First-principles data

the addition reaction MoO<sub>2</sub>Br<sub>2</sub> + HCl → MoO(OH)Br<sub>2</sub>Cl in the gas phase was studied in transition-state theory with Eckart tunneling on r2SCAN-D4//ωB97X-D3(BJ) (remark: not checked against measurements; part of the path wasn't followed, so the barrier may be higher; may be far slower at low pressure), where its log10 of the rate constant in cm³ molecule⁻¹ s⁻¹ (100 °C, high-pressure limit) equals -20.0, its log10 of the rate constant in cm³ molecule⁻¹ s⁻¹ (200 °C, high-pressure limit) equals -18.6, its log10 of the rate constant in cm³ molecule⁻¹ s⁻¹ (300 °C, high-pressure limit) equals -17.7 and its log10 of the rate constant in cm³ molecule⁻¹ s⁻¹ (400 °C, high-pressure limit) equals -17.0.
the gas-phase silylation AlF3 + SiH2Cl2 → Al(SiHCl2)F2 + HF was studied in transition-state theory with Eckart tunneling on r2SCAN-D4//ωB97X-D3(BJ) (remark: not checked against measurements), where its log10 of the rate constant in cm³ molecule⁻¹ s⁻¹ (100 °C, high-pressure limit) equals -35.5, its log10 of the rate constant in cm³ molecule⁻¹ s⁻¹ (200 °C, high-pressure limit) equals -30.8, its log10 of the rate constant in cm³ molecule⁻¹ s⁻¹ (300 °C, high-pressure limit) equals -27.8 and its log10 of the rate constant in cm³ molecule⁻¹ s⁻¹ (400 °C, high-pressure limit) equals -25.6.
Within transition-state theory with Eckart tunneling on ωB97M-V//ωB97X-D3(BJ), the protonolysis reaction GeH<sub>4</sub>(g) + HCOOH(g) → GeH<sub>3</sub>OCHO(g) + H<sub>2</sub>(g) (remark: this method missed its lab check on rates) is found to have a log10 of the rate constant in cm³ molecule⁻¹ s⁻¹ (100 °C, high-pressure limit) of -34.8, a log10 of the rate constant in cm³ molecule⁻¹ s⁻¹ (200 °C, high-pressure limit) of -30.1, a log10 of the rate constant in cm³ molecule⁻¹ s⁻¹ (300 °C, high-pressure limit) of -27.1 and a log10 of the rate constant in cm³ molecule⁻¹ s⁻¹ (400 °C, high-pressure limit) of -24.9.
Within transition-state theory with Eckart tunneling on PW6B95-D3(BJ)//ωB97X-D3(BJ), the gas-phase protolysis SiH2Cl2 + (CH3)3CNH2 → SiHCl2NHC(CH3)3 + H2 (remark: the same calculation in ωB97M-V missed its lab check on rates) is found to have a log10 of the rate constant in cm³ molecule⁻¹ s⁻¹ (100 °C, high-pressure limit) of -32.6, a log10 of the rate constant in cm³ molecule⁻¹ s⁻¹ (200 °C, high-pressure limit) of -29.1, a log10 of the rate constant in cm³ molecule⁻¹ s⁻¹ (300 °C, high-pressure limit) of -26.7 and a log10 of the rate constant in cm³ molecule⁻¹ s⁻¹ (400 °C, high-pressure limit) of -25.0.
the gas-phase protolysis Ir(C2H4)2Cp + CH3OH → Ir(C2H4)2(CH3O) + CpH was studied in transition-state theory with Eckart tunneling on r2SCAN-D4//ωB97X-D3(BJ) (remark: the same calculation in ωB97M-V missed its lab check on rates), where its log10 of the rate constant in cm³ molecule⁻¹ s⁻¹ (100 °C, high-pressure limit) equals -32.7, its log10 of the rate constant in cm³ molecule⁻¹ s⁻¹ (200 °C, high-pressure limit) equals -27.5, its log10 of the rate constant in cm³ molecule⁻¹ s⁻¹ (300 °C, high-pressure limit) equals -24.2 and its log10 of the rate constant in cm³ molecule⁻¹ s⁻¹ (400 °C, high-pressure limit) equals -22.4.
the gas-phase reaction CH3CH2SH + cyclo[CH2SiH2CH2SiH2] → CH3CH2SSiH2CH2SiH2CH3 (second reactant: a molecular model of a carbosilane ring of two Si; surface modeled: a low-k organosilicate) was studied in transition-state theory with Eckart tunneling on ωB97M-V//ωB97X-D3(BJ) (remark: not checked against measurements), where its log10 of the rate constant in cm³ molecule⁻¹ s⁻¹ (100 °C, high-pressure limit) equals -38.8, its log10 of the rate constant in cm³ molecule⁻¹ s⁻¹ (200 °C, high-pressure limit) equals -33.8, its log10 of the rate constant in cm³ molecule⁻¹ s⁻¹ (300 °C, high-pressure limit) equals -30.5 and its log10 of the rate constant in cm³ molecule⁻¹ s⁻¹ (400 °C, high-pressure limit) equals -28.2.
the gas-phase ligand exchange Ni(CH2CHCH2)Cp + Al(CH3)3 → Ni(CH2CHCH2)(CH3) + Al(CH3)2Cp was studied in transition-state theory with Eckart tunneling on ωB97M-V//ωB97X-D3(BJ) (remark: not checked against measurements; in ωB97M-V at 300 °C it's limited by the products' separation, so only an upper bound), where its log10 of the rate constant in cm³ molecule⁻¹ s⁻¹ (100 °C, high-pressure limit) equals -27.0, its log10 of the rate constant in cm³ molecule⁻¹ s⁻¹ (200 °C, high-pressure limit) equals -23.0, its log10 of the rate constant in cm³ molecule⁻¹ s⁻¹ (300 °C, high-pressure limit) equals -20.4 and its log10 of the rate constant in cm³ molecule⁻¹ s⁻¹ (400 °C, high-pressure limit) equals -19.1.
Within transition-state theory with Eckart tunneling on r2SCAN-D4//ωB97X-D3(BJ), the gas-phase abstraction Ru(CH2CHCHCH2)(PhEt) + Cl → Ru(cyclo[C(CHCH3)CHCHCHCHCH])(CH2CHCHCH2) + HCl (PhEt: ethylbenzene) (remark: not checked against measurements; in ωB97M-V at 300 °C it's limited by collisions, so only an upper bound; overstated, as the saddle lies below the reactants; the pair may be trapped as a complex) is found to have a log10 of the rate constant in cm³ molecule⁻¹ s⁻¹ (100 °C, high-pressure limit) of -9.4, a log10 of the rate constant in cm³ molecule⁻¹ s⁻¹ (200 °C, high-pressure limit) of -9.4, a log10 of the rate constant in cm³ molecule⁻¹ s⁻¹ (300 °C, high-pressure limit) of -9.3 and a log10 of the rate constant in cm³ molecule⁻¹ s⁻¹ (400 °C, high-pressure limit) of -9.3.
the gas-phase formation of IrCl(CO)<sub>4</sub> and SiH<sub>3</sub>Cl from IrH(CO)<sub>4</sub> and SiH<sub>2</sub>Cl<sub>2</sub> via ligand exchange was studied in transition-state theory with Eckart tunneling on PW6B95-D3(BJ)//ωB97X-D3(BJ) (remark: not checked against measurements; part of the path wasn't followed, so the barrier may be higher), where its log10 of the rate constant in cm³ molecule⁻¹ s⁻¹ (100 °C, high-pressure limit) equals -36.7, its log10 of the rate constant in cm³ molecule⁻¹ s⁻¹ (200 °C, high-pressure limit) equals -31.9, its log10 of the rate constant in cm³ molecule⁻¹ s⁻¹ (300 °C, high-pressure limit) equals -28.8 and its log10 of the rate constant in cm³ molecule⁻¹ s⁻¹ (400 °C, high-pressure limit) equals -26.6.
Within transition-state theory with Eckart tunneling on r2SCAN-D4//ωB97X-D3(BJ), the homogeneous gas-phase silylation step TiI₄ + SiH₂Cl₂ → Ti(SiHCl₂)I₃ + HI (remark: not checked against measurements) is found to have a log10 of the rate constant in cm³ molecule⁻¹ s⁻¹ (100 °C, high-pressure limit) of -41.5, a log10 of the rate constant in cm³ molecule⁻¹ s⁻¹ (200 °C, high-pressure limit) of -35.6, a log10 of the rate constant in cm³ molecule⁻¹ s⁻¹ (300 °C, high-pressure limit) of -31.8 and a log10 of the rate constant in cm³ molecule⁻¹ s⁻¹ (400 °C, high-pressure limit) of -29.0.
the gas-phase formation of WCl<sub>5</sub>I and AlClI<sub>2</sub> from WCl<sub>6</sub> and AlI<sub>3</sub> via ligand exchange was studied in transition-state theory with Eckart tunneling on ωB97M-V//ωB97X-D3(BJ) (remark: not checked against measurements), where its log10 of the rate constant in cm³ molecule⁻¹ s⁻¹ (100 °C, high-pressure limit) equals -17.2, its log10 of the rate constant in cm³ molecule⁻¹ s⁻¹ (200 °C, high-pressure limit) equals -16.8, its log10 of the rate constant in cm³ molecule⁻¹ s⁻¹ (300 °C, high-pressure limit) equals -16.5 and its log10 of the rate constant in cm³ molecule⁻¹ s⁻¹ (400 °C, high-pressure limit) equals -16.3.
Within transition-state theory with Eckart tunneling on r2SCAN-D4//ωB97X-D3(BJ), the gas-phase reaction SiCl3(CH2CH2CH3) + Si(OCH3)(OSiH3)3 → Si(OSiH3)3(OSiCl2(CH2CH2CH3)) + CH3Cl (second reactant: a molecular model of a methoxy group; surface modeled: silica) (remark: not checked against measurements) is found to have a log10 of the rate constant in cm³ molecule⁻¹ s⁻¹ (100 °C, high-pressure limit) of -48.1, a log10 of the rate constant in cm³ molecule⁻¹ s⁻¹ (200 °C, high-pressure limit) of -41.6, a log10 of the rate constant in cm³ molecule⁻¹ s⁻¹ (300 °C, high-pressure limit) of -37.3 and a log10 of the rate constant in cm³ molecule⁻¹ s⁻¹ (400 °C, high-pressure limit) of -34.2.
Within transition-state theory with Eckart tunneling on PW6B95-D3(BJ)//ωB97X-D3(BJ), the protonolysis reaction SiHCl<sub>3</sub>(g) + (CH<sub>3</sub>)<sub>3</sub>CNH<sub>2</sub>(g) → SiCl<sub>3</sub>NHC(CH<sub>3</sub>)<sub>3</sub>(g) + H<sub>2</sub>(g) (remark: the same calculation in ωB97M-V missed its lab check on rates) is found to have a log10 of the rate constant in cm³ molecule⁻¹ s⁻¹ (100 °C, high-pressure limit) of -34.0, a log10 of the rate constant in cm³ molecule⁻¹ s⁻¹ (200 °C, high-pressure limit) of -30.3, a log10 of the rate constant in cm³ molecule⁻¹ s⁻¹ (300 °C, high-pressure limit) of -27.8 and a log10 of the rate constant in cm³ molecule⁻¹ s⁻¹ (400 °C, high-pressure limit) of -25.9.
the vapor-phase oxidative addition (OA) step Ir(CH<sub>2</sub>CHCH<sub>2</sub>)(CO)<sub>2</sub> + SiH<sub>2</sub>Cl<sub>2</sub> → Ir(CH<sub>2</sub>CHCH<sub>2</sub>)(SiH<sub>2</sub>Cl)Cl(CO)<sub>2</sub> was studied in transition-state theory with Eckart tunneling on PBE0-D3(BJ)//ωB97X-D3(BJ) (remark: the same calculation in ωB97M-V missed its lab check on rates; may be far slower at low pressure), where its log10 of the rate constant in cm³ molecule⁻¹ s⁻¹ (100 °C, high-pressure limit) equals -23.9, its log10 of the rate constant in cm³ molecule⁻¹ s⁻¹ (200 °C, high-pressure limit) equals -22.1, its log10 of the rate constant in cm³ molecule⁻¹ s⁻¹ (300 °C, high-pressure limit) equals -21.0 and its log10 of the rate constant in cm³ molecule⁻¹ s⁻¹ (400 °C, high-pressure limit) equals -20.1.
the vapor-phase conversion of Rh(CH₂CHCH₂)₃ to Rh(CH₃N(CH₃)NH)(CH₂CHCH₂)₂ by protonolysis with (CH₃)₂NNH₂ (byproduct CH₃CHCH₂) was studied in transition-state theory with Eckart tunneling on r2SCAN-D4//ωB97X-D3(BJ) (remark: the same calculation in ωB97M-V missed its lab check on rates), where its log10 of the rate constant in cm³ molecule⁻¹ s⁻¹ (100 °C, high-pressure limit) equals -22.9, its log10 of the rate constant in cm³ molecule⁻¹ s⁻¹ (200 °C, high-pressure limit) equals -21.6, its log10 of the rate constant in cm³ molecule⁻¹ s⁻¹ (300 °C, high-pressure limit) equals -20.7 and its log10 of the rate constant in cm³ molecule⁻¹ s⁻¹ (400 °C, high-pressure limit) equals -20.1.
Within transition-state theory with Eckart tunneling on r2SCAN-D4//ωB97X-D3(BJ), the gas-phase reaction H2O + SiH(NH2)3 → H2 + Si(OH)(NH2)3 (second reactant: a molecular model of a hydride on nitride; surface modeled: silicon nitride) (remark: not checked against measurements) is found to have a log10 of the rate constant in cm³ molecule⁻¹ s⁻¹ (100 °C, high-pressure limit) of -28.9, a log10 of the rate constant in cm³ molecule⁻¹ s⁻¹ (200 °C, high-pressure limit) of -25.8, a log10 of the rate constant in cm³ molecule⁻¹ s⁻¹ (300 °C, high-pressure limit) of -23.7 and a log10 of the rate constant in cm³ molecule⁻¹ s⁻¹ (400 °C, high-pressure limit) of -22.2.
Within transition-state theory with Eckart tunneling on PBE0-D3(BJ)//ωB97X-D3(BJ), the gas-phase reaction HCl + SiH3OSiOSiH3 → SiHCl(OSiH3)2 (second reactant: a molecular model of a twofold Si, which is a silylene; surface modeled: silica) (remark: not checked against measurements) is found to have a log10 of the rate constant in cm³ molecule⁻¹ s⁻¹ (100 °C, high-pressure limit) of -17.0, a log10 of the rate constant in cm³ molecule⁻¹ s⁻¹ (200 °C, high-pressure limit) of -16.2, a log10 of the rate constant in cm³ molecule⁻¹ s⁻¹ (300 °C, high-pressure limit) of -15.6 and a log10 of the rate constant in cm³ molecule⁻¹ s⁻¹ (400 °C, high-pressure limit) of -15.2.
Within transition-state theory with Eckart tunneling on PW6B95-D3(BJ)//ωB97X-D3(BJ), the protonolysis reaction GaF<sub>3</sub>(g) + HCOOH(g) → Ga(HCOO)F<sub>2</sub>(g) + HF(g) (remark: the same calculation in ωB97M-V missed its lab check on rates; in ωB97M-V at 300 °C it's limited by collisions, so only an upper bound; overstated, as the saddle lies below the reactants) is found to have a log10 of the rate constant in cm³ molecule⁻¹ s⁻¹ (100 °C, high-pressure limit) of -9.4, a log10 of the rate constant in cm³ molecule⁻¹ s⁻¹ (200 °C, high-pressure limit) of -9.4, a log10 of the rate constant in cm³ molecule⁻¹ s⁻¹ (300 °C, high-pressure limit) of -9.5 and a log10 of the rate constant in cm³ molecule⁻¹ s⁻¹ (400 °C, high-pressure limit) of -9.8.
Within transition-state theory with Eckart tunneling on PW6B95-D3(BJ)//ωB97X-D3(BJ), the reaction Hf(N(CH<sub>3</sub>)<sub>2</sub>)4(g) + SiH<sub>4</sub>(g) → Hf(N(CH<sub>3</sub>)<sub>2</sub>)3(SiH<sub>3</sub>)(g) + HN(CH<sub>3</sub>)<sub>2</sub>(g) (remark: not checked against measurements) is found to have a log10 of the rate constant in cm³ molecule⁻¹ s⁻¹ (100 °C, high-pressure limit) of -27.5, a log10 of the rate constant in cm³ molecule⁻¹ s⁻¹ (200 °C, high-pressure limit) of -24.4, a log10 of the rate constant in cm³ molecule⁻¹ s⁻¹ (300 °C, high-pressure limit) of -22.4 and a log10 of the rate constant in cm³ molecule⁻¹ s⁻¹ (400 °C, high-pressure limit) of -20.9.
the gas-phase protolysis Ni(CH2CHCH2)Cp + N2H4 → Ni(NH2NH)Cp + CH3CHCH2 was studied in transition-state theory with Eckart tunneling on ωB97M-V//ωB97X-D3(BJ) (remark: this method missed its lab check on rates), where its log10 of the rate constant in cm³ molecule⁻¹ s⁻¹ (100 °C, high-pressure limit) equals -24.7, its log10 of the rate constant in cm³ molecule⁻¹ s⁻¹ (200 °C, high-pressure limit) equals -22.6, its log10 of the rate constant in cm³ molecule⁻¹ s⁻¹ (300 °C, high-pressure limit) equals -21.1 and its log10 of the rate constant in cm³ molecule⁻¹ s⁻¹ (400 °C, high-pressure limit) equals -20.1.
Within transition-state theory with Eckart tunneling on PBE0-D3(BJ)//ωB97X-D3(BJ), the gas-phase reaction HfCpCl3 + Si(OCH3)(OSiH3)3 → Hf(OSi(OSiH3)3)CpCl2 + CH3Cl (second reactant: a molecular model of a methoxy group; surface modeled: silica) (remark: not checked against measurements) is found to have a log10 of the rate constant in cm³ molecule⁻¹ s⁻¹ (100 °C, high-pressure limit) of -44.4, a log10 of the rate constant in cm³ molecule⁻¹ s⁻¹ (200 °C, high-pressure limit) of -38.8, a log10 of the rate constant in cm³ molecule⁻¹ s⁻¹ (300 °C, high-pressure limit) of -35.1 and a log10 of the rate constant in cm³ molecule⁻¹ s⁻¹ (400 °C, high-pressure limit) of -32.4.
Within transition-state theory with Eckart tunneling on PW6B95-D3(BJ)//ωB97X-D3(BJ), the gas-phase oxidative addition CoCp(CO) + H2 → CoH2Cp(CO) (remark: the same calculation in ωB97M-V missed its lab check on rates; needs a change of spin, so may be far slower; overstated, as the saddle lies below the reactants; may be far slower at low pressure; a path in another spin may be far faster) is found to have a log10 of the rate constant in cm³ molecule⁻¹ s⁻¹ (100 °C, singlet path, high-pressure limit) of -13.4, a log10 of the rate constant in cm³ molecule⁻¹ s⁻¹ (200 °C, singlet path, high-pressure limit) of -13.3, a log10 of the rate constant in cm³ molecule⁻¹ s⁻¹ (300 °C, singlet path, high-pressure limit) of -13.3 and a log10 of the rate constant in cm³ molecule⁻¹ s⁻¹ (400 °C, singlet path, high-pressure limit) of -13.2.
Within transition-state theory with Eckart tunneling on PBE0-D3(BJ)//ωB97X-D3(BJ), the gas-phase protolysis Ir(acac)(CO)2 + N2H4 → Ir(NH2NH)(CO)2 + Hacac (Hacac: acetylacetone (enol), acac: acetylacetonate) (remark: the same calculation in ωB97M-V missed its lab check on rates) is found to have a log10 of the rate constant in cm³ molecule⁻¹ s⁻¹ (100 °C, high-pressure limit) of -26.0, a log10 of the rate constant in cm³ molecule⁻¹ s⁻¹ (200 °C, high-pressure limit) of -23.5, a log10 of the rate constant in cm³ molecule⁻¹ s⁻¹ (300 °C, high-pressure limit) of -21.9 and a log10 of the rate constant in cm³ molecule⁻¹ s⁻¹ (400 °C, high-pressure limit) of -20.7.
the gas-phase protolysis WO2Cl2 + N2H4 → WO2(NH2NH)Cl + HCl was studied in transition-state theory with Eckart tunneling on CCSD(T)//ωB97X-D3(BJ) (remark: the same calculation in ωB97M-V missed its lab check on rates; its basis overbinds saddles with such heavy atoms, so the barrier is probably too low), where its log10 of the rate constant in cm³ molecule⁻¹ s⁻¹ (100 °C, high-pressure limit) equals -16.4, its log10 of the rate constant in cm³ molecule⁻¹ s⁻¹ (200 °C, high-pressure limit) equals -16.0, its log10 of the rate constant in cm³ molecule⁻¹ s⁻¹ (300 °C, high-pressure limit) equals -15.8 and its log10 of the rate constant in cm³ molecule⁻¹ s⁻¹ (400 °C, high-pressure limit) equals -15.5.
Within transition-state theory with Eckart tunneling on ωB97M-V//ωB97X-D3(BJ), the gas-phase reaction Si(CH3)3(N(CH3)2) + SiH3OH → Si(CH3)3(OSiH3) + HN(CH3)2 (second reactant: a molecular model of a lone silanol, in its smallest model; surface modeled: silica) (remark: not checked against measurements) is found to have a log10 of the rate constant in cm³ molecule⁻¹ s⁻¹ (100 °C, high-pressure limit) of -21.8, a log10 of the rate constant in cm³ molecule⁻¹ s⁻¹ (200 °C, high-pressure limit) of -20.5, a log10 of the rate constant in cm³ molecule⁻¹ s⁻¹ (300 °C, high-pressure limit) of -19.7 and a log10 of the rate constant in cm³ molecule⁻¹ s⁻¹ (400 °C, high-pressure limit) of -19.1.
the gas-phase protolysis MoCl5 + H2O2 → Mo(OOH)Cl4 + HCl was studied in transition-state theory with Eckart tunneling on ωB97M-V//ωB97X-D3(BJ) (remark: this method missed its lab check on rates), where its log10 of the rate constant in cm³ molecule⁻¹ s⁻¹ (100 °C, high-pressure limit) equals -17.7, its log10 of the rate constant in cm³ molecule⁻¹ s⁻¹ (200 °C, high-pressure limit) equals -17.0, its log10 of the rate constant in cm³ molecule⁻¹ s⁻¹ (300 °C, high-pressure limit) equals -16.6 and its log10 of the rate constant in cm³ molecule⁻¹ s⁻¹ (400 °C, high-pressure limit) equals -16.2.
the gas-phase protolysis HfCl4 + HI → HfCl3I + HCl was studied in transition-state theory with Eckart tunneling on ωB97M-V//ωB97X-D3(BJ) (remark: this method missed its lab check on rates), where its log10 of the rate constant in cm³ molecule⁻¹ s⁻¹ (100 °C, high-pressure limit) equals -19.1, its log10 of the rate constant in cm³ molecule⁻¹ s⁻¹ (200 °C, high-pressure limit) equals -17.7, its log10 of the rate constant in cm³ molecule⁻¹ s⁻¹ (300 °C, high-pressure limit) equals -16.8 and its log10 of the rate constant in cm³ molecule⁻¹ s⁻¹ (400 °C, high-pressure limit) equals -16.1.
Within transition-state theory with Eckart tunneling on PBE0-D3(BJ)//ωB97X-D3(BJ), the gas-phase ligand exchange Si(CH3)3(N(CH3)2) + AlH3 → SiH(CH3)3 + AlH2(N(CH3)2) (remark: not checked against measurements; overstated, as the saddle lies below the reactants) is found to have a log10 of the rate constant in cm³ molecule⁻¹ s⁻¹ (100 °C, high-pressure limit) of -12.5, a log10 of the rate constant in cm³ molecule⁻¹ s⁻¹ (200 °C, high-pressure limit) of -13.0, a log10 of the rate constant in cm³ molecule⁻¹ s⁻¹ (300 °C, high-pressure limit) of -13.3 and a log10 of the rate constant in cm³ molecule⁻¹ s⁻¹ (400 °C, high-pressure limit) of -13.4.
Within transition-state theory with Eckart tunneling on PW6B95-D3(BJ)//ωB97X-D3(BJ), the protonolysis reaction NbF<sub>5</sub>(g) + H<sub>2</sub>O<sub>2</sub>(g) → Nb(OOH)F<sub>4</sub>(g) + HF(g) (remark: the same calculation in ωB97M-V missed its lab check on rates) is found to have a log10 of the rate constant in cm³ molecule⁻¹ s⁻¹ (100 °C, high-pressure limit) of -17.7, a log10 of the rate constant in cm³ molecule⁻¹ s⁻¹ (200 °C, high-pressure limit) of -16.9, a log10 of the rate constant in cm³ molecule⁻¹ s⁻¹ (300 °C, high-pressure limit) of -16.3 and a log10 of the rate constant in cm³ molecule⁻¹ s⁻¹ (400 °C, high-pressure limit) of -15.9.
the gas-phase reaction between WOF<sub>4</sub> and SiCl<sub>2</sub> yielding the insertion product WO(SiCl<sub>2</sub>F)F<sub>3</sub> was studied in transition-state theory with Eckart tunneling on PW6B95-D3(BJ)//ωB97X-D3(BJ) (remark: the same calculation in ωB97M-V missed its lab check on rates; overstated, as the saddle lies below the reactants; may be far slower at low pressure), where its log10 of the rate constant in cm³ molecule⁻¹ s⁻¹ (100 °C, high-pressure limit) equals -12.8, its log10 of the rate constant in cm³ molecule⁻¹ s⁻¹ (200 °C, high-pressure limit) equals -13.2, its log10 of the rate constant in cm³ molecule⁻¹ s⁻¹ (300 °C, high-pressure limit) equals -13.4 and its log10 of the rate constant in cm³ molecule⁻¹ s⁻¹ (400 °C, high-pressure limit) equals -13.6.
the protonolysis reaction WF<sub>6</sub>(g) + HI(g) → WF<sub>5</sub>I(g) + HF(g) was studied in transition-state theory with Eckart tunneling on PW6B95-D3(BJ)//ωB97X-D3(BJ) (remark: the same calculation in ωB97M-V missed its lab check on rates; part of the path wasn't followed, so the barrier may be higher), where its log10 of the rate constant in cm³ molecule⁻¹ s⁻¹ (100 °C, high-pressure limit) equals -29.6, its log10 of the rate constant in cm³ molecule⁻¹ s⁻¹ (200 °C, high-pressure limit) equals -26.0, its log10 of the rate constant in cm³ molecule⁻¹ s⁻¹ (300 °C, high-pressure limit) equals -23.6 and its log10 of the rate constant in cm³ molecule⁻¹ s⁻¹ (400 °C, high-pressure limit) equals -22.0.
the gas-phase reaction MoOF4 + Si(OH)(CH3)(OSiH3)2 → MoO(OSi(CH3)(OSiH3)2)F3 + HF (second reactant: a molecular model of a silanol beside a methyl; surface modeled: a low-k organosilicate) was studied in transition-state theory with Eckart tunneling on PW6B95-D3(BJ)//ωB97X-D3(BJ) (ωB97X-V for some structures) (remark: not checked against measurements), where its log10 of the rate constant in cm³ molecule⁻¹ s⁻¹ (100 °C, high-pressure limit) equals -16.1, its log10 of the rate constant in cm³ molecule⁻¹ s⁻¹ (200 °C, high-pressure limit) equals -16.1, its log10 of the rate constant in cm³ molecule⁻¹ s⁻¹ (300 °C, high-pressure limit) equals -16.1 and its log10 of the rate constant in cm³ molecule⁻¹ s⁻¹ (400 °C, high-pressure limit) equals -16.0.